DFT results

Q: What does r²SCAN give for K3LuBrCl5 in P1?
A: The mean atomic volume is 32.5 Å³ per atom.